DFT results

gas-phase ligand exchange Si(CH3)3(N(CH3)2) + SiH2Cl2 → SiCl(CH3)3 + SiH2ClN(CH3)2; ωB97X-D3(BJ); entropy of activation at 298 K with respect to the free reactants (singlet channel, 1 bar standard state): -219.6 J/(mol K); ZPE correction to the singlet barrier height measured from the isolated reactants: 14.2 kJ/mol
gas-phase silylation reaction GaF3 + SiH4 → Ga(SiH3)F2 + HF; ωB97X-D3(BJ); entropy of activation at 298 K with respect to the free reactants (singlet channel, 1 bar standard state): -122.7 J/(mol K); ZPE correction to the singlet barrier height measured from the isolated reactants: -2.6 kJ/mol
gas-phase silylation reaction WCl5 + SiH2Cl2 → W(SiHCl2)Cl4 + HCl; ωB97X-D3(BJ); S(TS) − S(separated reactants) at 298 K and 1 bar on the doublet spin surface: -164.5 J/(mol K); ΔZPVE from the separated reactants to the doublet TS: -4.8 kJ/mol
gas-phase protolysis MoH2Cp2 + HCOOH → MoH(HCOO)Cp2 + H2; ωB97X-D3(BJ); entropy of activation at 298 K with respect to the free reactants (singlet channel, 1 bar standard state): -155.3 J/(mol K); ZPE correction to the singlet barrier height measured from the isolated reactants: -10.8 kJ/mol
gas-phase protolysis CoCp(CO)2 + HCOOH → Co(HCOO)(CO)2 + CpH; ωB97X-D3(BJ); entropy of activation along the spin-triplet route from free reactants at 298 K (1 bar standard state): -143.1 J/(mol K); zero-point energy contribution to the activation enthalpy relative to the separated reactants on the triplet pathway: -19.4 kJ/mol
the gas-phase reaction H2O + cyclo[CH2SiH2CH2SiH2] → CH3SiH2CH2SiH2OH, second reactant: a molecular model of a carbosilane ring of two Si; surface modeled: a low-k organosilicate; ωB97X-D3(BJ); entropy of activation at 298 K with respect to the free reactants (singlet channel, 1 bar standard state): -143.5 J/(mol K); ZPE correction to the singlet barrier height measured from the isolated reactants: 1.3 kJ/mol
gas-phase protolysis Ru(C2H5)Cp(CO)2 + HN(CH3)2 → Ru(N(CH3)2)Cp(CO)2 + C2H6; ωB97X-D3(BJ); entropy of activation at 298 K with respect to the free reactants (singlet channel, 1 bar standard state): -177.6 J/(mol K); ZPE correction to the singlet barrier height measured from the isolated reactants: -11.7 kJ/mol
formation of MoH(OH)(CO)5 from Mo(CO)5 and H2O by gas-phase oxidative addition; ωB97X-D3(BJ); entropy of activation at 298 K with respect to the free reactants (singlet channel, 1 bar standard state): -131.4 J/(mol K); ZPE correction to the singlet barrier height measured from the isolated reactants: -5.9 kJ/mol
exchange reaction MoOCl4(g) + Si2H6(g) → MoH(O)Cl3(g) + SiH3SiH2Cl(g); ωB97X-D3(BJ); entropy of activation at 298 K with respect to the free reactants (singlet channel, 1 bar standard state): -160.3 J/(mol K); ZPE correction to the singlet barrier height measured from the isolated reactants: 6.2 kJ/mol
gas-phase formation of WO2(CH3O)Cl and HCl from WO2Cl2 and CH3OH by protonolysis; ωB97X-D3(BJ); entropy of activation at 298 K with respect to the free reactants (singlet channel, 1 bar standard state): -160.0 J/(mol K); ZPE correction to the singlet barrier height measured from the isolated reactants: -8.9 kJ/mol
gas-phase abstraction Ru(EtCp)(dmpd) + CH3 → Ru(CH3C(CH2)CHC(CH2)CH2)(EtCp) + CH4, dmpd: 2,4-dimethylpentadienyl; ωB97X-D3(BJ); S(TS) − S(separated reactants) at 298 K and 1 bar on the doublet spin surface: -130.6 J/(mol K); ΔZPVE from the separated reactants to the doublet TS: -3.3 kJ/mol
exchange reaction NbF5(g) + Si2H6(g) → NbHF4(g) + SiH3SiH2F(g); ωB97X-D3(BJ); entropy of activation at 298 K with respect to the free reactants (singlet channel, 1 bar standard state): -154.4 J/(mol K); ZPE correction to the singlet barrier height measured from the isolated reactants: 6.4 kJ/mol
the gas-phase protolysis HfCl4 + HI → HfCl3I + HCl; ωB97X-D3(BJ); entropy of activation at 298 K with respect to the free reactants (singlet channel, 1 bar standard state): -133.4 J/(mol K); ZPE correction to the singlet barrier height measured from the isolated reactants: -2.6 kJ/mol
gas-phase reaction RuO4 + Si(NH2)4 → RuO3(NHSi(NH2)3)(OH), second reactant: a molecular model of an amino group; surface modeled: silicon nitride; ωB97X-D3(BJ) (remark: spin-contaminated); entropy of activation at 298 K with respect to the free reactants (singlet channel, 1 bar standard state): -140.9 J/(mol K); ZPE correction to the singlet barrier height measured from the isolated reactants: -11.3 kJ/mol
gas-phase protolysis Ru(EtCp)(dmpd) + HCOOH → Ru(EtCp)(HCOO) + Hdmpd, Hdmpd: 2,4-dimethyl-1,3-pentadiene, dmpd: 2,4-dimethylpentadienyl; ωB97X-D3(BJ); entropy of activation at 298 K with respect to the free reactants (singlet channel, 1 bar standard state): -178.2 J/(mol K); ZPE correction to the singlet barrier height measured from the isolated reactants: -10.6 kJ/mol
exchange reaction SiHCl3(g) + BCl3(g) → SiCl4(g) + BHCl2(g); ωB97X-D3(BJ); entropy of activation at 298 K with respect to the free reactants (singlet channel, 1 bar standard state): -164.4 J/(mol K); ZPE correction to the singlet barrier height measured from the isolated reactants: 4.6 kJ/mol